Calculated properties

Compound	Symmetry	System	Method	Remark	Ionisation energy [eV]	lab value
CdZn4S5	R3m	(11-20) surface	r2SCAN meta-GGA	-	6.28	-
GaCr(BO3)2	R-3	(10-14) slab	r2SCAN meta-GGA	-	6.78	-
CsLaCd2Te2S2	R-3m	(01-12) surface	r2SCAN+rVV10	-	4.79	-
intermetallic BaSrSn	Pnma	(100) slab	r2SCAN meta-GGA	-	1.96	-
PbBrF	Pnma	(101) surface	r2SCAN meta-GGA	-	6.66	-
CdSeS	P213	(100) surface	r2SCAN+rVV10	-	5.20	-
antifluorite Mg2Sn	-	(111) slab	r2SCAN+rVV10	-	3.41	-
Ba3Ag2Si2Te8	I-42d	(001) slab	r2SCAN+rVV10	-	5.23	-
AgNbO3 (silver niobium oxide)	Pmc2_1	(210) slab	r2SCAN meta-GGA	-	6.51	-
LuGeSe3	P-31m	(0001) slab	r2SCAN+rVV10	-	6.48	-
Mo2O3 (molybdenum oxide)	Pbcn	(100) slab	r2SCAN+U	-	4.07	-
Sn5PoTe4	I4mm	(110) surface	r2SCAN+rVV10	-	4.37	-
AlBO3	C2/c	(100) slab	r2SCAN meta-GGA	-	7.15	-
PbHgSe2	P3m1	(11-20) surface	r2SCAN+rVV10	-	5.27	-
Zn2SiO4	I-42d	(110) slab	r2SCAN meta-GGA	-	7.92	-
TiPoO4	C2/c	(011) surface	r2SCAN meta-GGA	-	6.15	-
FeSeS	Pmn21	(110) surface, no spin	r2SCAN+rVV10	-	4.93	-
LiBiGeS4	P4/nnc	(100) surface	r2SCAN+rVV10	-	6.66	-
rhombohedral LaAlO3	R-3c	(10-14) surface	r2SCAN meta-GGA	-	6.43	-
Cs4Sc2S5 (cesium scandium sulfide)	P-1	(1-10) slab	r2SCAN meta-GGA	-	4.09	-
BeSiO3	R-3c	(11-26) slab	r2SCAN meta-GGA	-	7.86	-
BaV2O6 (barium vanadium oxide)	Pbam	(111) slab	r2SCAN+rVV10	-	7.06	-
Cs3Al3OSe5	P-1	(100) surface	r2SCAN meta-GGA	-	4.27	-
ZnBeS2 (zinc beryllium sulfide)	Pmc2_1	(110) slab	r2SCAN meta-GGA	-	6.40	-
Ga2GeTe	Pmn21	(010) surface	r2SCAN+rVV10	-	4.07	-
NdCrOS2	C2/m	(20-1) slab	r2SCAN meta-GGA	4f levels left out	4.71	-
Ba2MgF6 (barium magnesium fluoride)	P-3m1	(0001) slab	r2SCAN meta-GGA	-	6.97	-
Bi2O2(TeO3)	Aem2	(100) surface	r2SCAN+rVV10	-	5.69	-
4H-GaAs	-	(11-20) slab	r2SCAN+rVV10	-	5.29	GaAs (F-43m): ionisation energy = 5.56 eV
Mg2Zr5O12 (magnesium zirconium oxide)	P-1	(111) slab	r2SCAN meta-GGA	-	6.84	-
K3VO4	Pnma	(011) surface	r2SCAN+U	-	4.64	-
YCu3Te3 (yttrium copper telluride)	R-3	(0001) slab	r2SCAN meta-GGA	-	4.92	-